Simulation summary

formula; space group; case; method; result
cubic Co7Ni; Fm-3m, no. 225; -; r2SCAN meta-GGA; bulk modulus B0 212 GPa
rhombohedral NaCd4As3(0001) surface; R-3m, no. 166; -; the study of adsorption in HSE06+D4 (starting from r2SCAN's structures); HSE06-D4 adsorption energy of CO -0.26 eV
Al4C2SeS; I-4; start: r²SCAN; GW (G0W0 from r2SCAN); calculated electronic band gap 2.72 eV
monoclinic TiTa4S10; C2/m, no. 12; -; r2SCAN+rVV10; "mass per unit volume 6.22 g/cm3; energy above the convex hull of competing phases 12 meV per atom; E_coh per atom 5.86 eV atom⁻¹; D(EF) 0.41 per eV per atom"